First-principles data

According to r2SCAN+rVV10, a neutral In vacancy in In2SnTe in I-42d has a change of the net moment by a vacancy of 0.00 μB.
According to r²SCAN, a neutral Ni vacancy in Sc3Ni4Si4 in Immm has a change of the net moment by a vacancy of 0.00 μB.
According to r2SCAN+U, a neutral oxygen vacancy in wolframite-type manganese(II) molybdate has a change of the net moment by a vacancy of 0.00 μB.
According to r2SCAN+U, a neutral tungsten vacancy in double perovskite barium manganese tungstate has a change of the net moment by a vacancy of 0.00 μB.
At the r²SCAN level, a neutral nitrogen vacancy in yttrium zirconium nitride YZr2N3 in Immm shows a change of the net moment by a vacancy of 0.00 μB.
According to HSE06, a neutral oxygen vacancy in orthorhombic perovskite lanthanum gallium oxide has a change of the net moment by a vacancy of 0.00 μB.
At the r2SCAN+U level, a neutral O vacancy in orthorhombic LaFeO3 in Pnma shows a change of the net moment by a vacancy of 0.00 μB.
According to r²SCAN, a neutral rhenium vacancy in Ti-Ta-Re compound TiTaRe2 in Fm-3m has a change of the net moment by a vacancy of 0.00 μB.
At the r²SCAN level, a neutral selenium vacancy in SrCu2GeSe4 in P3_121 shows a change of the net moment by a vacancy of 0.00 μB.
According to r2SCAN+rVV10, a neutral barium vacancy in anti-K2NiF4-type Ba4As2O has a change of the net moment by a vacancy of 0.00 μB.
According to r2SCAN+rVV10, a neutral silver vacancy in silver mercury tin selenide Ag2HgSnSe4 in I-4 has a change of the net moment by a vacancy of 0.00 μB.
At the r²SCAN level, a neutral nitrogen vacancy in Ca7Ge3N2 in Cmmm shows a change of the net moment by a vacancy of 0.00 μB.
According to r2SCAN+rVV10, a neutral oxygen vacancy in cobalt niobium oxide CoNbO4 in C2/m has a change of the net moment by a vacancy of 0.00 μB.
According to r2SCAN+rVV10, a neutral tellurium vacancy in copper indium aluminum telluride Cu2InAlTe4 in I-4 has a change of the net moment by a vacancy of 0.00 μB.
According to r²SCAN, a neutral cobalt vacancy in Co-Rh-Al compound CoRh3Al10 in P6_3/mmc has a change of the net moment by a vacancy of 0.00 μB.
At the r2SCAN+rVV10 level, a neutral indium vacancy in indium selenide In6Se7 in P2_1/m shows a change of the net moment by a vacancy of 0.00 μB.
According to r²SCAN, a neutral sulfur vacancy in Sc2TeS in R3m has a change of the net moment by a vacancy of 0.00 μB.
According to r²SCAN, a neutral N vacancy in Ti8C3N in P63mc has a change of the net moment by a vacancy of 0.00 μB.
At the r²SCAN level, a neutral carbon vacancy in titanium niobium carbide Ti2Nb2C3 in C2/m shows a change of the net moment by a vacancy of 0.00 μB.
At the r2SCAN+rVV10 level, a neutral Se vacancy in RuTeSe in P213 shows a change of the net moment by a vacancy of 0.00 μB.
At the r²SCAN level, a neutral nitrogen vacancy in titanium nitride Ti3N2 in Immm shows a change of the net moment by a vacancy of 0.00 μB.
At the r²SCAN level, a neutral oxygen vacancy in SrPbGeO4 in P2_12_12_1 shows a change of the net moment by a vacancy of 0.00 μB.
According to r²SCAN, a neutral strontium vacancy in Sr-Ag-In compound Sr2Ag2In in C2/c has a change of the net moment by a vacancy of 0.00 μB.
According to r²SCAN, a neutral N vacancy in Hf2AgN in P63/mmc has a change of the net moment by a vacancy of 0.00 μB.
According to r2SCAN+rVV10, a neutral selenium vacancy in Zn5TeSe4 in I-4m2 has a change of the net moment by a vacancy of 0.00 μB.
According to r²SCAN, a neutral zirconium vacancy in Zr-Ni-Au compound ZrNiAu in Pnma has a change of the net moment by a vacancy of 0.00 μB.
According to r²SCAN, a neutral selenium vacancy in spinel CdSc2Se4 has a change of the net moment by a vacancy of 0.00 μB.
At the r²SCAN level, a neutral O vacancy in Ba2InNbO6 in Fm-3m shows a change of the net moment by a vacancy of 0.00 μB.
At the r2SCAN+rVV10 level, a neutral sulfur vacancy in Ruddlesden-Popper Ba2ZrS4 shows a change of the net moment by a vacancy of 0.00 μB.
At the r²SCAN level, a neutral chromium vacancy in spinel magnesium chromite shows a change of the net moment by a vacancy of 4 μB.
According to r2SCAN+rVV10, a neutral silver vacancy in barium silver telluride BaAg2Te2 in Pnma has a change of the net moment by a vacancy of 0.00 μB.
According to r²SCAN, a neutral Al vacancy in GaAlAsP in R3m has a change of the net moment by a vacancy of 2.81 μB.